Calculated properties

formula & symmetry & case & method & remark & result & lab value \\
\hline
ilmenite CdSnO3 & - & Lu atom occupying a Cd lattice site, 1/8 substitution & DFT (PBEsol) & - & computed largest spacing between adjacent energy levels near the Fermi level 1.148 eV; computed HOMO-LUMO energy gap ΔEHL 0.000 eV & undoped CdSnO3 (ilmenite, R-3): band gap 3.07 eV \\
HgZnS2 & - & (100) film, about 10 Å thick (on the ordered crystal's own axes) & HSE06 hybrid DFT & - & CBM depth below vacuum 4.10 eV & - \\
weissbergite (TlSbS2) & P-1 & - & PET-MAD-S 1.6 (machine-learned potential) & - & ΔHf -0.45 eV atom⁻¹ & - \\
tetragonal indium aluminum arsenide In5Al2As7 & I-4m2 & Ti atom occupying an In lattice site (site 3 of 3), 1/10 substitution & HISS & - & computed HOMO-LUMO energy gap ΔEHL 1.446 eV; total spin moment ms of the cell 1 Bohr magnetons; largest atomic spin magnetic moment 0.948 Bohr magnetons & - \\
Hf3Si2 & - & (101) film, about 8 Å thick & vdW-DF3-opt2 & - & average DOS within approximately ±0.2 eV of the Fermi level 0.812 states/eV per atom & - \\
monoclinic RbCl2F & Cm & (010)-oriented surface, 6.9 Å thick film & HSE06 hybrid DFT & - & CBM depth below vacuum 2.90 eV & - \\
rhombohedral zirconium titanium sulfide Zr3TiS8 & R-3m & two-dimensional structure, 1L & MS-PBEl & - & ionization energy 6.41 eV & - \\
tetragonal terbium palladium germanide TbPd2Ge2 & I4/mmm & - & r2SCAN meta-GGA & - & net magnetic moment μ 1.21 Bohr magnetons per atom & - \\
orthorhombic intermetallic Ca6RhPt & Amm2 & neutral Ca vacancy (site 2 of 4), simulation box of 24 atoms & r2SCAN meta-GGA & - & average DOS within approximately ±0.4 eV of the Fermi level 0.553 states/eV per atom & - \\
tetragonal intermetallic TiCo8 & I4/mmm & (100)-oriented surface, 11.2 Å thick film & r2SCAN meta-GGA & doubtful & net magnetic moment μ 1.42 Bohr magnetons per atom & - \\
Au3Cu7 & C2/m & - & r2SCAN-L & - & average DOS within approximately ±0.2 eV of the Fermi level 0.280 states/eV per atom & - \\
trigonal palladium tin selenide Pd2SnSe3 & P-3 & - & optB88-vdW & - & average DOS within approximately ±0.4 eV of the Fermi level 0.501 states/eV per atom & - \\
tetragonal intermetallic TiNi2Ga & P4/mmm & neutral Ti vacancy, simulation box of 32 atoms & r2SCAN meta-GGA & - & average DOS within approximately ±0.4 eV of the Fermi level 0.699 states/eV per atom & - \\
Au2SnBi & P-6m2 & (11-20) surface, 6.7 Å film & BLYP & doubtful: it includes the strain energy of another functional's geometry & surface energy 0.23 J m-2 & - \\
cubic intermetallic MgPtNiAl & F-43m & (110)-oriented surface, 17.0 Å thick film & HSE06 hybrid DFT & - & electron work function 4.39 eV & - \\
hexagonal palladium nickel germanide PdNiGe & P-62m & - & HSE06 hybrid DFT & - & average DOS within approximately ±0.2 eV of the Fermi level 0.205 states/eV per atom & - \\
monoclinic intermetallic Au3Ag2In2 & C2/m & (001)-oriented surface, 13.2 Å thick film & DFT (PBEsol) & - & surface energy 0.88 J m-2 & - \\
Ba2AuN2 & P-1 & neutral N vacancy, 30-atom cell & r2SCAN+D3(BJ)-ATM & - & average DOS within approximately ±0.4 eV of the Fermi level 0.474 states/eV per atom & - \\
trigonal Mg2Zr4CN & P-3m1 & - & r2SCAN meta-GGA & - & average DOS within approximately ±0.4 eV of the Fermi level 0.613 states/eV per atom & - \\
orthorhombic Ca2PN3 & Cmce & (001)-oriented surface, 5.6 Å thick film & r2SCAN+D3(BJ) & - & CBM depth below vacuum 1.55 eV & - \\
hexagonal intermetallic Ru4Rh3 & P63/m & neutral antisite Rh on the Ru sublattice (next to 5 Rh and 7 Ru), supercell size: 28 atoms, chemical potential limit: Ru-rich & r2SCAN meta-GGA & - & formation enthalpy 0.10 eV & - \\
MgYSc4 & P4/mmm & - & PET-OMat-S (machine-learned potential) & - & elastic stiffness c44 34.96 GPa; Poisson's ratio (Voigt–Reuss–Hill average) 0.307; polycrystalline longitudinal sound velocity 4.789 km s⁻¹; S-wave velocity of the polycrystalline material 2.526 km s⁻¹; Debye characteristic temperature from elastic data 285.2 K & - \\
trigonal rubidium manganese vanadium bromide RbMnVBr6 & P312 & neutral Br vacancy, simulation box of 27 atoms & r2SCAN+rVV10 & - & spin polarization near the Fermi level 100 %; total spin moment ms of the cell 22 Bohr magnetons; largest atomic spin magnetic moment 4.591 Bohr magnetons & - \\
orthorhombic intermetallic Ti2PtAl3 & Cmmm & - & DFT (PBEsol) & - & Debye characteristic temperature from elastic data 450.0 K & - \\